{"formula": "AlCu4Zn", "sg": "No. 12", "xc": "r²SCAN", "minimum atomic pair distance r_min [angstrom]": 2.547}
{"formula": "H2HfSe", "sg": "No. 166", "xc": "GGA-PBEsol", "average electron effective mass [m₀]": 0.45}
{"formula": "MgPb2S2Se(11-20) surface", "sg": "No. 156", "case": "t_film = 6.1 Å", "xc": "HSE", "mean distance to the closest neighbouring atom [angstrom]": 2.591, "extent of the slab's atomic coordinates along the surface normal [angstrom]": 4.207, "minimum atomic pair distance r_min [angstrom]": 2.436}
{"formula": "O2Sc4Sn3Y2", "sg": "No. 139", "xc": "GGA-PBEsol", "incompressibility [GPa]": 90}
{"formula": "BaSb2Zn2", "sg": "No. 164", "xc": "GGA-PBEsol", "electronic density of states near the Fermi level (within about 0.2 eV) [states/eV per atom]": 0.051}
{"formula": "NTiV(001) surface", "sg": "No. 14", "case": "t_film = 8.6 Å", "xc": "GGA-PBEsol", "specific surface energy [J m⁻²]": 3.0}
{"formula": "Ba3CaNi", "sg": "No. 166", "case": "aluminum-on-nickel substitution (Al_Ni), 1 of 7 replaced", "xc": "HSE", "electronic density of states near the Fermi level (within about 0.4 eV) [states/eV per atom]": 0.835}
{"formula": "CaCu2Si", "sg": "No. 194", "case": "zinc-on-copper substitution (Zn_Cu), 1 of 16 replaced", "xc": "GGA-PBEsol", "remark": "doubtful", "electronic density of states near the Fermi level (within about 0.4 eV) [states/eV per atom]": 0.340}
{"formula": "Br4FeLi2", "sg": "No. 65", "case": "neutral bromine-site vacancy (V_Br) (4-fold site), 28 atoms per supercell", "xc": "r2SCAN+rVV10", "total spin moment ms of the cell [Bohr magnetons]": 15}
{"formula": "La4O9Y2", "sg": "No. 8", "case": "neutral lanthanum-site vacancy (V_La) (site 1 of 4), 30 atoms per supercell", "xc": "r²SCAN", "calculated maximum gap around the Fermi energy [eV]": 3.112, "calculated HOMO-LUMO energy gap ΔEHL [eV]": 0.662}
{"formula": "B1 AlN", "case": "germanium-on-nitrogen substitution (Ge_N), 1 of 27 replaced", "xc": "B1WC", "calculated maximum gap around the Fermi energy [eV]": 2.713, "calculated HOMO-LUMO energy gap ΔEHL [eV]": 0.000, "total spin moment ms of the cell [Bohr magnetons]": 1, "largest atomic spin magnetic moment [Bohr magnetons]": 0.311, "measured": "undoped AlN (phase not stated): band gap = 6.2 eV (extrapolated to 0 K, Varshni fit)"}
{"formula": "Mg5Sn2(110) surface", "sg": "No. 72", "case": "t_film = 13.1 Å", "xc": "BLYP", "workfunction [eV]": 3.2}